When Bi on C's site in 4H-SiC (P63mc) (4H polytype, hexagonal (h) C site, charge +1, no free-carrier scattering, 1e20 defects/cm³, 300 K, relaxation-time approximation) is calculated with PBEsol (partly with r2SCAN force constants) + T-matrix and Boltzmann transport (remark: the same calculation in r2SCAN missed its lab check on dopants that give free carriers; the defect's scattering is probably a little low; from a small supercell, whose images affect the defect strongly), the phonon frequency (below which 50% of the heat is carried) is 5.6 THz and the phonon mean free path (below which 50% of the heat is carried) is 100 nm.